Calculated properties

Formula; Space group; Functional; Hole effective mass in the lightest direction [mₑ]; Largest principal effective mass of holes [mₑ]; Energy separation between the highest and second-highest valence bands at the VBM k-point [eV]; Smallest vertical gap to the next band up among states near the conduction band edge [eV]; Smallest separation ΔE_min to the next band for near-edge hole states [eV]
cubic AcAlO3; Pm-3m; a calculation of effective masses (r2SCAN on HSE06's structure, without spin-orbit coupling); 1.46; 1.46; 0.00; 0.00; 0.00